Simulation summary

According to GGA-PBE, AlNbO4 (space group P-4m2) (remark: doubtful) has a directionally averaged hole effective mass (harmonic mean) of 1.040 m₀.